1. alpha-cristobalite SiO2 (101) surface, single silanol coverage 4.9 /nm², reaction O-SiH3* + H2O → O-SiH2(OH)* + H2 (co-reactant's ligand exchange; following O-H* + SiH3(NiPr2) → O-SiH3* + HNiPr2; the grafted Si is bonded to one O of the surface), 1.63 nm² supercell: RPBE//r2SCAN+rVV10 (remark: r2SCAN+rVV10 missed its lab check on barriers) ΔE‡ (from the adsorbed state) 1.51 eV, ΔE_TS with reactants at infinite separation as reference 1.13 eV, E_a,rev (from adsorbed products) 2.10 eV